Ba3Sr (P2/m)
functional: r2SCAN
states at the Fermi level per eV per atom of its element (Ba 5d): 0.76
states at the Fermi level per eV per atom of its element (Sr 4d): 0.59

Ti3O5 (P2/c)
functional: r2SCAN+U
electron mass (at 35° from the normal to the ab plane): 3.7 m_e
electron mass (at 35° from a): 4.5 m_e
electron mass (along b): 12 m_e